{"compound": "LiTl2AlCl6", "space_group": "Fm-3m", "method": "DFT-PBEsol", "remark": "without LO-TO splitting", "highest optical phonon frequency at Γ [1/cm]": 356}
{"compound": "W₂VCN₂", "space_group": "C2", "system": "pressure: 5 GPa", "method": "DFT-PBEsol", "remark": "without LO-TO splitting", "highest optical phonon frequency at Γ [1/cm]": 746}